Calculated properties

HSE06//r2SCAN+rVV10 predicts that the removal of one surface atom as AlF3(g) on initially bare α-Al2O3(0001), after adsorbing 7.3 HF per nm² (1.37 nm² cell) (remark: not checked against measurements; a rebuilt layer, which a real surface needn't reach; an upper bound) has a removal energy (at the easiest site found, with any ligands taken from the surface) of 3.44 eV. RPBE on rescaled r2SCAN geometries gives the interstitial-substitutional O-P pair (P on the Ru site) in Ru (space group No. 194) (supercell, N_sites = 96) (remark: not checked against measurements) a binding energy (of the most stable configuration found, positive if they attract) of 1.320 eV.